DFT results

At the rev-vdW-DF2 level, Cu(P(CH3)3)Cp adsorbed on Cu(111) (remark: this method missed its lab check on binding energies) shows a harmonic free energy of adsorption at 10 Pa and 200 °C of 0.12 eV, a harmonic free energy of adsorption at 10 Pa and 300 °C of 0.39 eV and a harmonic free energy of adsorption at 10 Pa and 400 °C of 0.66 eV.
At the r2SCAN+rVV10//rev-vdW-DF2 level, C<sub>2</sub>H<sub>6</sub>* on Mo(111) (remark: the same calculation in rev-vdW-DF2 missed its lab check on binding energies) shows a harmonic free energy of adsorption at 10 Pa and 200 °C of 0.59 eV, a harmonic free energy of adsorption at 10 Pa and 300 °C of 0.79 eV and a harmonic free energy of adsorption at 10 Pa and 400 °C of 0.99 eV.
According to rev-vdW-DF2, SiF3N(CH3)2 adsorbed on Si-terminated NbSi2(10-12) (remark: this method missed its lab check on binding energies) has a harmonic free energy of adsorption at 10 Pa and 200 °C of 0.76 eV, a harmonic free energy of adsorption at 10 Pa and 300 °C of 1.02 eV and a harmonic free energy of adsorption at 10 Pa and 400 °C of 1.28 eV.
At the optB88-vdW//rev-vdW-DF2 level, MoF5 adsorbed on Si-terminated hexagonal MoSi2(10-11) (remark: the same calculation in rev-vdW-DF2 missed its lab check on binding energies; the surface itself rearranges) shows a harmonic free energy of adsorption at 10 Pa and 200 °C of -0.96 eV, a harmonic free energy of adsorption at 10 Pa and 300 °C of -0.66 eV and a harmonic free energy of adsorption at 10 Pa and 400 °C of -0.36 eV.
According to optB88-vdW//rev-vdW-DF2, BH<sub>2</sub>N(C(CH<sub>3</sub>)(NCH<sub>3</sub>))(CH<sub>3</sub>)(ads) on Ir(111) (remark: the same calculation in rev-vdW-DF2 missed its lab check on binding energies; a bond is so stretched that an adsorbate may be little more than its pieces; some starts fell apart, so it may be short-lived) has a harmonic free energy of adsorption at 10 Pa and 200 °C of -1.13 eV, a harmonic free energy of adsorption at 10 Pa and 300 °C of -0.79 eV and a harmonic free energy of adsorption at 10 Pa and 400 °C of -0.45 eV.
According to r2SCAN+rVV10//rev-vdW-DF2, SiO* on Ru(10-11) (remark: the same calculation in rev-vdW-DF2 missed its lab check on binding energies) has a harmonic free energy of adsorption at 10 Pa and 200 °C of -2.80 eV, a harmonic free energy of adsorption at 10 Pa and 300 °C of -2.55 eV and a harmonic free energy of adsorption at 10 Pa and 400 °C of -2.30 eV.
According to optB88-vdW//rev-vdW-DF2, Rh(EtCp)(chd) adsorbed on Rh(111) (chd: 1,3-cyclohexadiene) (remark: the same calculation in rev-vdW-DF2 missed its lab check on binding energies) has a harmonic free energy of adsorption at 10 Pa and 200 °C of -0.20 eV, a harmonic free energy of adsorption at 10 Pa and 300 °C of 0.08 eV and a harmonic free energy of adsorption at 10 Pa and 400 °C of 0.36 eV.
At the rev-vdW-DF2 level, chlorine adatom on the (111) face of NiSi with both nickel and silicon in the terminating layer (remark: this method missed its lab check on binding energies) shows a harmonic free energy of adsorption at 10 Pa and 200 °C of -2.85 eV, a harmonic free energy of adsorption at 10 Pa and 300 °C of -2.65 eV and a harmonic free energy of adsorption at 10 Pa and 400 °C of -2.45 eV.
At the rev-vdW-DF2 level, C<sub>2</sub>H<sub>2</sub> adsorbed on C49 TiSi<sub>2</sub>(021) with Si termination (a < c < b setting) (remark: this method missed its lab check on binding energies) shows a harmonic free energy of adsorption at 10 Pa and 200 °C of -1.12 eV, a harmonic free energy of adsorption at 10 Pa and 300 °C of -0.86 eV and a harmonic free energy of adsorption at 10 Pa and 400 °C of -0.60 eV.
At the r2SCAN+rVV10//rev-vdW-DF2 level, AlH2(EtCp) adsorbed on Al/Ni-terminated NiAl(110) (remark: the same calculation in rev-vdW-DF2 missed its lab check on binding energies; some starts fell apart, so it may be short-lived) shows a harmonic free energy of adsorption at 10 Pa and 200 °C of -1.39 eV, a harmonic free energy of adsorption at 10 Pa and 300 °C of -1.12 eV and a harmonic free energy of adsorption at 10 Pa and 400 °C of -0.85 eV.
At the rev-vdW-DF2 level, CH3 adsorbed on Co/Si-terminated CoSi2(110) (remark: this method missed its lab check on binding energies) shows a harmonic free energy of adsorption at 10 Pa and 200 °C of -1.03 eV, a harmonic free energy of adsorption at 10 Pa and 300 °C of -0.79 eV and a harmonic free energy of adsorption at 10 Pa and 400 °C of -0.56 eV.
At the RPBE//rev-vdW-DF2 level, AlH(CH<sub>3</sub>)F adsorbed on the Al/Rh-terminated RhAl(110) surface (remark: the same calculation in rev-vdW-DF2 missed its lab check on binding energies) shows a harmonic free energy of adsorption at 10 Pa and 200 °C of -0.71 eV, a harmonic free energy of adsorption at 10 Pa and 300 °C of -0.44 eV and a harmonic free energy of adsorption at 10 Pa and 400 °C of -0.18 eV.